H-passivated Si(110), reaction Si3H8(g) + H* → SiH3* + Si2H6(g) (exchange with a surface group; the molecule's Si atom gives one of its own H atoms to the leaving group, and takes the surface's) at a surface Si atom, cell cross-section 1.25 nm² parallel to the surface by ωB97M-V//r2SCAN+rVV10 (remark: not checked against measurements) => forward activation energy, maximum minimum-to-transition-state rise 1.86 eV, reverse barrier (largest rise from a minimum to a saddle) 1.89 eV
SiH2CH3 adsorbed on Si-terminated Mo3Si(110) precovered with 8.9 Si per nm², 1.35 nm² cell by optB88-vdW//rev-vdW-DF2 (remark: the same calculation in rev-vdW-DF2 missed its lab check on clean surfaces) => ΔE_form with CH4, SiH4 and H2 gases as the energy reference -0.64 eV, adsorption energy penalty vs. the clean surface (positive = weaker binding) 0.26 eV
baddeleyite-type HfO2, O vacancy defect paired with a Nb dopant on a Hf site, charge +2, spin 1/2, on the O site with 3 Hf at a mean 2.08 Å, about C1 symmetry, nucleus: Nb with 6 O at 1.92 to 2.24 Å, part of the defect and with the most spin by DD-PBE0 on HSE06 geometries (remark: transition-metal guests' couplings missed their lab check; the orbital term is left out, and may be large) => anisotropic hyperfine constant b of ⁹³Nb (A∥ = a + 2b) 58.1 MHz
the reaction (CH3)2NNH2* → CH3N(CH2)NH2* + H* on Rh(111) precovered with 2.5 Me-amd per nm², 1.57 nm² cell, Me-amd: N,N'-dimethylacetamidinate by rev-vdW-DF2 (remark: this method missed its lab check on clean surfaces' barriers; any barrier to entering the layer is left out) => transition-state energy relative to the gas-phase reactant -0.38 eV
a-Ga-Zn-O (cation ratio Ga:Zn = 1:5), Zn atom (bonded to 4 O; 3.79 Å from the defect) at an O vacancy (charge 0; the missing O was bonded to 4 Zn; nearest metals Zn at 1.6 Å, Zn at 1.7 Å, Zn at 1.7 Å, Zn at 2.0 Å and Zn at 3.1 Å) by HSE06 on r2SCAN geometries (remark: such values missed their lab check; a learned potential made the glass; the sign means little, as η is near 1) => ⁶⁷Zn C_Q 19.6 MHz
molybdenum (110) surface with half a monolayer of oxygen adsorbed in three-fold hollows in a (2×1) pattern, reaction Si2Cl6 → SiCl3* + SiCl3* (dissociative adsorption; SiCl3 = trichlorosilyl), cell cross-section 1.12 nm² parallel to the surface by RPBE//r2SCAN+rVV10 (remark: not checked against measurements) => precursor-state adsorption energy before reaction (negative = bound) 0.56 eV, reaction energy ΔE, separated reactants → product, at the most favorable site found -0.15 eV
cyclo[C(CH3)(NCH3)N(CH3)Si]* on NiSi(010), mixed Ni/Si termination, indexed with b < a < c by rev-vdW-DF2 (remark: a bond is so stretched that an adsorbate may be little more than its pieces; some starts fell apart, so it may be short-lived) => silicon–nitrogen bond length in the adsorbate 1.73 angstrom
gas-phase conversion of SiBr3I to SiBr2I2 via protonolysis by HI with release of HBr by ωB97X-D3(BJ) => r(Si–Br) of the reacting bond in the first reactant 2.18 angstrom, Si-Br Mayer BO (reacting bond, reactant 1) 1.25, q(Si) (Hirshfeld, reactant 1) 0.23 e, H–I interatomic distance for the bond undergoing reaction in the second reactant 1.61 angstrom, Mayer bond order in reactant 2 of the H–I bond involved in the reaction 0.99
tetragonal perovskite BaTiO3, Pt dopant on a Ba site by r2SCAN with HSE06 band edges (remark: the perfect host is probably unstable at 0 K) => zero-phonon line for electron capture in charge state +1 1.91 eV, reorganisation energy λ for electron capture by a centre of charge +1 0.99 eV, average phonon energy ⟨ħω⟩ for electron trapping at a defect of charge +1 67 meV, lower-bound Huang-Rhys factor for capture of an electron by the defect with charge +1 14.7, classical electron capture barrier for charge state +1 0.21 eV, 300 K emission peak width (FWHM) for capture of a CBM electron by the +1 charge state 0.65 eV
bare Ir(111) substrate, ordered monolayer of the carboxylic acid C12H24O3 (R-COOH → RCOO* + ½ H2, R = 11-hydroxyundecyl) by optB88-vdW on rev-vdW-DF2 geometries (remark: not checked against measurements; a thicker slab probably binds a little more strongly; a small difference, which magnifies errors) => reaction energy per additional molecule as coverage goes from 3.93 to 4.49 nm⁻² (negative if favourable) -2.3 eV, reaction energy per additional molecule as coverage goes from 4.49 to 5.24 nm⁻² (negative if favourable) -1.7 eV
α-cristobalite SiO2(101) with 4.9 single silanols per nm², S atom (in HMnS; bonded to H and Mn; accepting an H bond from O) of the adsorbed product of the step O-Mn(EtCp)* + H2S → O-Mn(SH)* + EtCpH (earlier: Mn(EtCp)2 binds at O-H and loses EtCp as EtCpH), coverage 0.61 per nm² by r2SCAN+rVV10 (remark: the product may have lower forms) => bonded S–H distance 1.35 angstrom, bonded S–Mn distance 2.32 angstrom, H···A hydrogen-bond length (accepted from O) 2.33 angstrom, vertical offset Δz from the highest non-H atom of the pre-adsorption surface 2.4 angstrom
surface-hydroxylated α-Al2O3(0001) with bridge-bonded OH at an areal density of 15.3 nm⁻², band of the O-H stretch of weakly hydrogen-bonded OH bonded to two Al and Mo (one mode per cell) at the reacting site before the step O-H* + (O)2MoF4* → (O)3MoF3* + HF (earlier: MoF6 binds at O-H and loses F as HF, then the grafted group loses F as HF to another O-H), cell covering 1.4 square nanometres by r2SCAN+rVV10 (remark: not checked against measurements) => out-of-plane IR intensity per cell 1.7 km/mol